Calculated properties

TiNiSi-type YPdAl, (001)-oriented surface, t_film = 3.8 Å / MS1 (remark: doubtful: it includes the strain energy of another functional's geometry) / surface energy: 1.33 J/m2
PbTe2 [Pnnm, No. 58], (001)-oriented surface, t_film = 11.8 Å / SCAN (remark: doubtful: it includes the strain energy of another functional's geometry) / surface energy: 0.25 J/m2
Ti4In [Immm, No. 71], (010)-oriented surface, t_film = 7.8 Å / BLYP (remark: doubtful: it includes the strain energy of another functional's geometry) / surface energy: 1.30 J/m2
purple gold (AuAl2), (311)-oriented surface, t_film = 12.7 Å / r2SCAN meta-GGA / surface energy: 1.64 J/m2